Formula & Symmetry & System & Functional & Result \\
\hline
Y2Ru5Ga9(103) surface & I4/mmm & - & r2SCAN meta-GGA & E_ad of H using r²SCAN -0.84 eV; E_ad of O using r²SCAN -1.89 eV; E_ads(H) − E_ads(O) (r2SCAN) 1.05 eV \\
Zr5Se4 & I4/m & (110) surface & r2SCAN meta-GGA & E_ad of H using r²SCAN -0.55 eV \\
Pt3Ag2(0001) surface & R-3m & - & r2SCAN meta-GGA & E_ad of H using r²SCAN -0.53 eV; r2SCAN E_ad(CO) -1.73 eV; r2SCAN adsorption energy of H relative to that of CO 1.20 eV \\
Pd6S & P-31c & - & r2SCAN meta-GGA & E_ad of H using r²SCAN -0.78 eV; r2SCAN adsorption energy of H relative to that of CO 1.47 eV \\